Computed values

With r2SCAN+rVV10, we obtain for NaTlZnCl4 in P21/m a per-atom electron population of the occupied Tl(6s) states of 2.0, a VBM-referenced center of mass of the occupied Tl 6s partial DOS of -2.79 eV, a per-atom electron population of the occupied Tl(6p) states of 0.7, a per-atom electron population of the occupied Zn(3d) states of 10, a VBM-referenced center of mass of the occupied Zn 3d partial DOS of -5.24 eV and a per-atom electron population of the occupied Cl(3p) states of 5.6.
With r²SCAN, we obtain for orthorhombic AgCrS4Zr in Imma, orthorhombic a shear modulus of elasticity of 26.3 GPa, a Young's modulus of 71.1 GPa, a Poisson's ratio of 0.35, a crystallographic density D_x of 4.38 g/cm3, a bulk modulus under hydrostatic loading of 78.8 GPa and a universal anisotropy index (5G_V/G_R + K_V/K_R − 6) of 0.61.
Calculations on orthorhombic CuSSe in Pmn21, orthorhombic with r²SCAN yield an enthalpy of formation of -0.15 eV/atom.
With r²SCAN, we obtain for hexagonal Ca2CuP3Zn2 in P63/mmc, hexagonal a hole effective mass m_h* in the (001) plane of 0.23 m0 and a hole effective mass along c of 2.5 m0.
Calculations on Sr2Sb2S5 in Ima2 with HSE yield a calculated direct band gap of 1.24 eV, a calculated band gap with SOC of 1.11 eV and a calculated lowest direct bandgap including spin-orbit interaction of 1.13 eV.
Calculations on orthorhombic InPt2RhY3Zn2 in Amm2, orthorhombic with r²SCAN yield an elastic tensor component C44 of 30.7 GPa, an elastic tensor component C55 of 36.3 GPa and an elastic tensor component C66 of 48.5 GPa.
With r2SCAN+rVV10, we obtain for monoclinic CuKP2Se5 in P21/c, monoclinic a mean Bader charge on potassium atoms of 0.83 e, a mean Bader charge on copper atoms of 0.43 e, a mean Bader charge on phosphorus atoms of 0.40 e and a mean Bader charge on selenium atoms of -0.41 e.
Calculations on triclinic Ag4CoF7 in P-1, triclinic with r2SCAN+U shifted to the HSE06 gap yield a long-wavelength index of refraction of 1.95, an electronic contribution to the dielectric constant of 3.81, a RI at 589 nm of 2.03, a long-wavelength birefringence of 0.170, a birefringence value (Δn) at λ = 589 nm of 0.409 and an optical absorption edge at 1 μm⁻¹ (direct transitions only) of 1.69 eV.
Calculations on tetragonal Pd4Sb in I4/m, tetragonal with r²SCAN yield an average QTAIM atomic volume of Pd of 15.7 Å³ and an average QTAIM atomic volume of Sb of 17.0 Å³.
With r²SCAN, we obtain for tetragonal Ni5VZn2 in I4/mmm, tetragonal a spectral extent of optical hyperbolicity of 0.00 eV and a ⟨ε_2^inter⟩ (800–2500 nm) of 52.
Calculations on tetragonal BaGeIrSn in P4/nmm, tetragonal with r²SCAN yield a spectral extent of optical hyperbolicity of 0.12 eV and a ⟨ε_2^inter⟩ (800–2500 nm) of 15.
With r²SCAN, we obtain for Gd4C2Br3 in Pnma a 450 nm reflectance of 23 %, a 550 nm reflectance of 22 %, a 633 nm reflectance of 24 % and a 650 nm reflectance of 24 %.
Calculations on monoclinic Ga2SiSr2 in C2/m, monoclinic with r²SCAN yield an enthalpy of formation of -0.53 eV/atom.
Calculations on Mo2Ir3B5 in Imm2 with r²SCAN yield a density of states at the Fermi level of 0.31 per eV per atom.
With r²SCAN, we obtain for tetragonal PdPt9Y2 in P4/mmm, tetragonal an enthalpy of formation of -0.69 eV/atom.
Calculations on tetragonal CoLaNiP2 in I-4m2, tetragonal with HSE yield a calculated energy band gap of 0.00 eV.
Calculations on hcp cadmium in P63/mmc, hexagonal with r²SCAN (remark: metallic, and in good metals electrons carry most of the heat) yield an electronic heat conductivity λ_e at 300 K by the Wiedemann–Franz–Lorenz law of 55 W m⁻¹ K⁻¹, a ratio of bulk modulus to shear modulus of 2.06, a longitudinal speed of sound of 3.05 km s⁻¹, a S-wave velocity V_S of 1.66 km s⁻¹, an average sound velocity of 1.85 km s⁻¹, a Debye temperature T_D of 196 K and a minimum lattice contribution to the thermal conductivity of 0.45 W m⁻¹ K⁻¹. In the lab, it shows a longitudinal speed of sound of 2.78 km/s (bulk (plate) velocity), a transverse speed of sound of 1500 m/s (from measured elastic properties) and a Debye temperature of 168 K (calorimetric, fitted to heat capacity curve).
Calculations on Mn5O8 in C2/m with r2SCAN+U yield a magnetic moment per atom of 0.69 μB/atom.
Calculations on Fr2WOCl5 in I4mm with r2SCAN+U+rVV10 shifted to the HSE06 gap yield a refractive index perpendicular to the c axis at 589 nm of 1.91 and a n_c(589 nm) of 1.94.
With r²SCAN, we obtain for monoclinic Au9Ga3La in C2/m, monoclinic an electric field gradient V_zz at La of -1.62 ×10²¹ V/m², a quadrupole asymmetry parameter for lanthanum of 0.91, a La quadrupolar coupling magnitude of 8.09 MHz and a highest La NQR frequency of 1.58 MHz.
Calculations on tetragonal Ag2Cs3F9Zn in P4/mmm, tetragonal with r²SCAN yield an enthalpy of formation of -2.30 eV/atom.
Calculations on Fe3Ni2 in P4/mmm with r²SCAN yield a bare conduction-electron plasma energy E_p of 6.75 eV, a lowest principal unscreened plasma frequency of 6.06 eV, a first (lowest) plasmon energy of 12.09 eV, a plasmonic quality factor −ε_1/ε_2 at 633 nm of 0.14, a total solar absorptance of an opaque surface of 35 % and a luminous transmittance T_lum for a 10 nm thin film of 18 %.
Calculations on orthorhombic FrI4Rb3 in Cmmm, orthorhombic with r2SCAN+rVV10 yield an enthalpy of formation of -1.70 eV/atom.
With r2SCAN+U, we obtain for GaVF6 in R-3 a per-atom electron population of the occupied Ga(4s) states of 0.4, a VBM-referenced center of mass of the occupied Ga 4s partial DOS of -8.29 eV, a per-atom electron population of the occupied Ga(4p) states of 0.5, a VBM-referenced center of mass of the occupied Ga 4p partial DOS of -6.25 eV, a per-atom electron population of the occupied V(3d) states of 2.9 and a VBM-referenced center of mass of the occupied V 3d partial DOS of -2.21 eV.
Calculations on monoclinic S3Se2TeY6 in C2/m, monoclinic with r²SCAN yield an Y-4d N(E_F) per eV per Y atom of 0.54, a Te-5s N(E_F) per eV per Te atom of 0.004, a Te-5p N(E_F) per eV per Te atom of 0.068, a Se-4p N(E_F) per eV per Se atom of 0.056 and a S-3p N(E_F) per eV per S atom of 0.035.
With r2SCAN+rVV10, we obtain for triclinic C9H13N4NdO9 in P-1, triclinic a shear modulus of elasticity of 17.9 GPa, a Young's modulus of 45.9 GPa, a Poisson's ratio of 0.28, a crystallographic density D_x of 2.42 g/cm3, a bulk modulus under hydrostatic loading of 29.8 GPa and a universal anisotropy index (5G_V/G_R + K_V/K_R − 6) of 2.7.
With r²SCAN, we obtain for monoclinic Co2RhTe6 in C2/m, monoclinic a mean Bader charge on cobalt atoms of 0.14 e, a mean Bader charge on rhodium atoms of -0.19 e and a mean Bader charge on tellurium atoms of -0.01 e.
With r2SCAN+rVV10, we obtain for RbScGeSe3 in P21/m an elastic tensor component C46 of 5.5 GPa.
Calculations on Mg3AgGa12 in P4/mmm with r²SCAN yield a 450 nm reflectance of 85 %, a 550 nm reflectance of 86 %, a 633 nm reflectance of 89 % and a 650 nm reflectance of 90 %.
With r²SCAN, we obtain for trigonal Ir2RuY3 in P-3m1, trigonal an enthalpy of formation of -0.71 eV/atom.
With r2SCAN+rVV10, we obtain for rhombohedral AgBr6Re in R-3, rhombohedral a site-resolved magnetic moment (Re) of 1.43 Bohr magnetons.
With r²SCAN, we obtain for Pd6SbAs2 in C2/m a 450 nm reflectance of 54 %, a 550 nm reflectance of 59 %, a 633 nm reflectance of 62 % and a 650 nm reflectance of 62 %.